| formula | system | method | remark | Arrhenius desorption energy E_des of the gaseous product, T = 250 °C [eV] | log10 k in s⁻¹ for the product desorption step at 250 °C |
|---|---|---|---|---|---|
| amorphous SiO2 with 4.1 OH/nm² | reaction [C4H7O2]* + HfCl4 → Cl* + [C4H7O2]HfCl3 at a full inhibitor layer of butanoic acid (bound by nPrCOOH + OH* → C4H7O2* + H2O; 3.4 per nm²), 1.45 nm² cell, gas at 10 Pa | transition-state theory on optB88-vdW//r²SCAN+rVV10 | not checked against measurements; one patch of a glass that a learned potential made; the separated products may be too high; the slab has a lower form; with estimated vibrations | 1.91 | 1.7 |